Simulation summary

[r2SCAN meta-GGA] triclinic ordered Mg0.25Hg0.25Zn0.5Te0.5Se0.5 (P1, no. 1): isotropic aggregate V_S = 1.872 km s⁻¹, θ_D^el = 205.2 K
[HISS] orthorhombic Hf2 Zn3(001) (Cmcm, no. 63), film thickness 6.3 Å: average DOS within approximately ±0.2 eV of the Fermi level = 0.705 states/eV per atom